DFT results

RPBE predicts that S substituting for W at the (112)[1-10] symmetric tilt grain boundary in C11b WSi2 (one solute atom per 0.82 nm²) (remark: not checked against measurements; the solute relaxes over 1 Å off that site) has a segregation energy from a substitutional site in bulk WSi2 (negative if bound) (most stable site) of -1.90 eV.